First-principles data

Formula; Space group; Case; Method; Remark; Result
Eu3Sc4O9; R3; (01-15) surface; r2SCAN; may be polar; surface energy 1.12 J/m2
lithium hexafluoroaurate; R-3; (01-12) surface; HSE06, as a correction to r2SCAN+rVV10; -; "ionisation energy by HSE06 11.25 eV; electron affinity by HSE06 at the most stable face 6.98 eV"